calcium scandium oxide [No. 63], F on the O site, 4c position, (x, y, z) = (0, 0.45, 0.25), growth chemical potentials minimizing the defect's E_form; r2SCAN with HSE06 band edges (remark: further charges may be stable); formation energy in the +1 charge state with the Fermi level at the valence band maximum: -4.08 eV
orthorhombic calcium metagermanate perovskite, N on the O site, Wyckoff position 8d at (0.21, 0.54, 0.71); hybrid DFT (HSE06); donor level (+/0) above Ev: 1.35 eV; donor level (+/0) below Ec: 2.53 eV; acceptor level (0/-) above Ev: 2.21 eV; acceptor level (0/-) below Ec: 1.67 eV